Calculated properties

Calculations on Rb2CdNiCl6 in R-3m with r2SCAN+U+rVV10 yield an energy above the convex hull of 28 meV atom⁻¹ and a volumetric mass density of 3.58 g/cm³.
With r2SCAN+rVV10, we obtain for NaPb2YBr8 in P2/m an energy above the convex hull of 35 meV atom⁻¹, a cohesive energy (E_coh) of 3.46 eV atom⁻¹, a volumetric mass density of 4.77 g/cm³ and a formation energy per atom including spin-orbit coupling of -1.454 eV atom⁻¹.
Calculations on La2PdPtO6 in C2/m with DFT-r2SCAN yield an energy above the convex hull of 58 meV atom⁻¹, a cohesive energy (E_coh) of 5.66 eV atom⁻¹, a volumetric mass density of 8.27 g/cm³ and a formation energy per atom including spin-orbit coupling of -2.201 eV atom⁻¹.
With DFT-r2SCAN, we obtain for CuAsS2 in R-3 an energy above the convex hull of 106 meV atom⁻¹, a cohesive energy (E_coh) of 3.34 eV atom⁻¹ and a volumetric mass density of 3.94 g/cm³.
With r2SCAN+rVV10, we obtain for C8H6F3IO6S in P-1 an energy above the convex hull of 298 meV atom⁻¹, a cohesive energy (E_coh) of 4.69 eV atom⁻¹, a volumetric mass density of 2.33 g/cm³ and a formation energy per atom including spin-orbit coupling of -0.689 eV atom⁻¹.
Calculations on langasite-type Pb3Mn3(TeO6)(PO4)2 with r2SCAN+U yield an energy above the convex hull of 5 meV atom⁻¹, a volumetric mass density of 5.91 g/cm³ and a formation energy per atom including spin-orbit coupling of -1.954 eV atom⁻¹. Experimentally, Pb3Mn3(TeO6)(PO4)2 (trigonal) has a density of 6.029 g/cm³ (X-ray density).
With r2SCAN+rVV10, we obtain for C16H22N2O20P4Zn3 in P-1 an energy above the convex hull of 178 meV atom⁻¹, a cohesive energy (E_coh) of 4.80 eV atom⁻¹ and a volumetric mass density of 2.27 g/cm³.
With r2SCAN+U+rVV10, we obtain for KCuFe2Cl8 in P-3 an energy above the convex hull of 57 meV atom⁻¹ and a volumetric mass density of 2.84 g/cm³.